Simulation summary

* h-BN [P63/mmc], B on N's site next to N on B's site, at the measured lattice, charge -1, spin 1/2, about C1 symmetry, nucleus: B with 3 N at 1.46 to 1.49 Å, 4.88 Å from the atom with the most spin: PBEsol on HSE06 geometries (remark: this charge is never the stable one) isotropic ¹¹B hyperfine coupling constant 3.31 MHz, b(¹¹B) (A∥ = a + 2b) 2.97 MHz, boron-11 quadrupole coupling constant (QCC) 2.69 MHz, Voronoi spin population of the atom 0.040 electrons
* 4H-SiC, defect pair of B at the C position and Mg at the Si position, 4H polytype, charge -2, spin 1/2, on the quasi-cubic site of C and the quasi-cubic site of Si, about C3v symmetry, nucleus: B with 3 Si at 1.89 to 1.90 Å and 1 Mg at 2.21 Å, part of the defect and with the most spin: DD-PBE0 on HSE06 geometries isotropic ¹¹B hyperfine coupling constant 34.2 MHz, b(¹¹B) (A∥ = a + 2b) 32.8 MHz, boron-11 quadrupole coupling constant (QCC) 2.37 MHz, Voronoi spin population of the atom 0.515 electrons
* wurtzite AlN [P63mc], B on Al's site next to a vacancy of Al, charge -1, spin 1, about C1 symmetry, nucleus: B with 4 N at 1.59 to 1.66 Å, part of the defect, 1.59 Å from the atom with the most spin: HSE06 (remark: in a test radical the isotropic part was over 25% off the all-electron value) isotropic ¹¹B hyperfine coupling constant -11.8 MHz, b(¹¹B) (A∥ = a + 2b) 1.34 MHz
* MgO [Fm-3m], B on Mg's site next to N on O's site, charge +1, spin 1/2, about Cs symmetry, nucleus: B with 2 O at 1.41 Å, 1 N at 1.44 Å and 3 Mg at 2.43 to 2.47 Å, part of the defect, 1.44 Å from the atom with the most spin: HSE06 (remark: this charge is never the stable one; in a test radical the isotropic part was over 25% off the all-electron value) isotropic ¹¹B hyperfine coupling constant -29.2 MHz, b(¹¹B) (A∥ = a + 2b) 3.97 MHz
* zinc-blende GaAs [F-43m], As on Ga's site next to B on Ga's site, charge +1, spin 1/2, about Cs symmetry, nucleus: B with 4 As at 2.13 to 2.16 Å, part of the defect, 2.13 Å from the atom with the most spin: r2SCAN on HSE06 geometries (remark: in a test radical the isotropic part was over 25% off the all-electron value) isotropic ¹¹B hyperfine coupling constant 7.88 MHz, b(¹¹B) (A∥ = a + 2b) 1.41 MHz
* Ga1 N1, defect pair of B at the Ga position and Be at the Ga position, charge 0, spin 1/2, about Cs symmetry, nucleus: B with 4 N at 1.60 to 1.67 Å, part of the defect, 1.6 Å from the atom with the most spin: HSE06 (remark: in a test radical the isotropic part was over 25% off the all-electron value) isotropic ¹¹B hyperfine coupling constant -22.1 MHz, b(¹¹B) (A∥ = a + 2b) 2.68 MHz